MS-B86bl run on V3Cr (P4/mmm), Fe_{Cr} center, 1 in every 8 substituted finished: density of states within about 0.4 eV of the Fermi level = 1.300 states/eV per atom
rMS-RPBEl run on Sc5SiS5 (C2/m), Hf_{Sc} center (site 1 of 3), 1 in every 20 substituted (remark: doubtful: it includes the strain energy of another functional's geometry) finished: substitution energy = 0.8 eV
r2SCAN meta-GGA run on Rh5Sn (C2/m), (010) face, 3.9 Å thick film finished: mean distance to the nearest neighbour = 2.608 Å, distance between the film's outermost nuclei = 2.610 Å, shortest distance between two atoms = 2.564 Å
DFT (PBEsol) run on Cs2AlH4F (P4/mmm) finished: shear modulus (Hill average) = 14.68 GPa, Young's modulus (Hill average) = 35.97 GPa, elastic constant C11 = 41.26 GPa, elastic constant C12 = 0.75 GPa, elastic constant C13 = 14.01 GPa, elastic constant C33 = 70.32 GPa
r2SCAN+SOC run on WMoRu6 (P-3m1) finished: density of states within about 0.4 eV of the Fermi level = 0.971 states/eV per atom
HSE06+D3 run on YInI6 (C2), two-dimensional (2D) nanosheet, 3-layer slab finished: calculated smallest direct gap = 2.712 eV
SG4 run on TaNb5W2 (I4/mmm), (100) face, 11.4 Å thick film (remark: doubtful: it includes the strain energy of another functional's geometry) finished: surface energy = 2.7 J/m²
HSE06 hybrid DFT run on Mg2Sc3Ag (P4/mmm) finished: density of states within about 0.4 eV of the Fermi level = 0.662 states/eV per atom, shear modulus (Hill average) = 38.55 GPa, Young's modulus (Hill average) = 95.23 GPa, elastic constant C11 = 95.53 GPa, elastic constant C12 = 44.75 GPa, elastic constant C13 = 46.37 GPa
r2SCAN-L run on Cd2Zn4S5Se (R3m), Al_{Zn} center (site 1 of 4), 1 in every 16 substituted finished: calculated widest gap near the Fermi level = 0.836 eV, calculated gap between filled and empty levels = 0.000 eV
DFT (PBEsol) run on cubic BaF2 (Fm-3m), Cs_{Ba} center, 1 in every 8 substituted finished: substitution energy = 6.8 eV
PBEsol+D3 run on wurtzite CdO (P6_3mc), (11-20) face, 3.6 Å thick film finished: electron affinity = 4.8 eV
DFT-LDA run on HgZn3S3Te (P3m1), P_{Te} center, 1 in every 4 substituted (remark: doubtful: the moment doesn't fit the electron count, so bands are partly filled on this k-mesh) finished: net spin moment of the cell = 0.545 μB, largest spin moment on one atom = 0.054 μB
DFT (PBEsol) run on MgCu2SiSe4 (Pmn2_1), Au_{Si} center, 1 in every 4 substituted finished: substitution energy = 2.4 eV
DFT-LDA run on SnIn2Te4 (C2/m) finished: density of states within about 0.4 eV of the Fermi level = 0.314 states/eV per atom
GAM run on Ni2PtF8 (C2/m), (001) face, 8.3 Å thick film (remark: not the ground state) finished: ionization energy = 7.0 eV
r2SCAN meta-GGA run on In4PAs3 (P222_1), Si_{As} center (site 3 of 3), 1 in every 12 substituted (remark: doubtful) finished: net spin moment of the cell = 0.222 μB, largest spin moment on one atom = 0.059 μB
DFT (PBEsol) run on ZnCd4Se4S (I-4) finished: electron effective mass = 0.07 electron masses
OFR2 run on Ga2Te3 (Cc) (remark: doubtful: it includes the strain energy of another functional's geometry) finished: formation energy = -0.3 eV per atom; vs expt.: Ga2Te3 (α, F-43m): formation enthalpy = -239 kJ/mol
DFT (PBEsol) run on Hf5MnRh4 (P4/mmm), (110) face, 9.0 Å thick film finished: surface energy = 1.9 J/m²
DFT (PBEsol) run on PtAlO4 (I41md), neutral Al vacancy, 24-atom cell finished: density of states within about 0.4 eV of the Fermi level = 0.608 states/eV per atom
HISS run on Fe3CoNi (P4mm) finished: magnetic moment = 2.3 μB per atom
DFT (PBEsol) run on La5As3PSb (Cm) finished: formation energy = -1.5 eV per atom
PET-OMat-S (machine-learned potential) run on Mg13Mn (C2/m) (remark: not the ground state; without LO-TO splitting) finished: highest zone-center phonon = 274 cm⁻¹
r2SCAN meta-GGA run on In7P3As4 (Imm2), neutral In vacancy (site 4 of 4), 28-atom cell, from the pure elements finished: formation energy = 4.3 eV
mBEEF run on Sc2SbS (R3m), (11-20) surface, 9.3 Å film finished: density of states within about 0.2 eV of the Fermi level = 0.326 states/eV per atom
DFT (PBEsol) run on Ba6Mg6In4GaGe (P-62m) finished: density = 4.674 g/cm³, mean distance to the nearest neighbour = 3.204 Å, lattice constant a = 8.046 Å, lattice constant c = 9.958 Å, mean distance from Ga to its 9 nearest neighbours = 3.195 Å, mean distance from Ge to its 9 nearest neighbours = 3.190 Å
r2SCAN0 run on BaMgAg2V2O8 (P-3) finished: calculated widest gap near the Fermi level = 5.543 eV, calculated gap between filled and empty levels = 5.543 eV
r2SCAN meta-GGA run on La3Si2C2 (I4/mmm), (100) face, 5.7 Å thick film finished: surface energy = 1.3 J/m²
DFT (PBEsol) run on NiAuSnSb (P3m1) finished: elastic constant C13 = 76.76 GPa, elastic constant C33 = 184.0 GPa, elastic constant C44 = 40.08 GPa, Poisson's ratio (Hill average) = 0.343, longitudinal speed of sound in a polycrystal = 3.888 km/s, transverse speed of sound in a polycrystal = 1.901 km/s
SG4 run on Cs2InBr3Cl2 (Cm) finished: bulk modulus = 6 GPa
r2SCAN meta-GGA run on Pt5LiAg2 (Fmmm) finished: lattice constant a = 5.517 Å, lattice constant b = 5.519 Å, lattice constant c = 16.02 Å, density = 16.32 g/cm³, mean distance to the nearest neighbour = 2.712 Å, mean distance from Li to its 12 nearest neighbours = 2.717 Å
SevenNet-l3i5 (machine-learned potential) run on AlGa3Sb4O16 (C2) finished: bulk modulus = 179 GPa